Simulation summary

PBEsol predicts that tetragonal Ta₅W₄Ru [P4/mmm] has a minimum optical phonon frequency ω_min at the Γ point (imaginary modes negative) of 45.59 cm⁻¹.

PBEsol gives orthorhombic YMn₂PN [Cmcm] (remark: doubtful: it relaxed to a cell whose proportions differ from the given one's by over 8%) a minimum optical phonon frequency ω_min at the Γ point (imaginary modes negative) of 131.5 cm⁻¹.

PBEsol predicts that tetragonal TiNi₂Si₃ [I4/mmm] has a minimum optical phonon frequency ω_min at the Γ point (imaginary modes negative) of 98.29 cm⁻¹.

PBEsol gives monoclinic Rh₃Sn₄ [C2/m] a minimum optical phonon frequency ω_min at the Γ point (imaginary modes negative) of 69.11 cm⁻¹.